{"compound": "single As vacancy near where Al2O3 meets the In-terminated (001) face of InAs", "system": "depth 2.0 Å into InAs from interface 1 (top cation-terminated InAs(001)/Al2O3 interface), bonded to 4 In", "method": "TASK", "remark": "one site in one model; a metastable level in HSE06; includes a wider rearrangement of the stack; the defect moves or rebonds away from this site; not converged with the cell's size; the same calculation in HSE06 missed its lab check", "+3/+2 trap level above the InAs valence band edge [eV]": 0.27}